Simulation summary

crystal, space group, theory, enthalpy of formation [eV/atom]
La3Tl, Pm-3m, r²SCAN, -0.32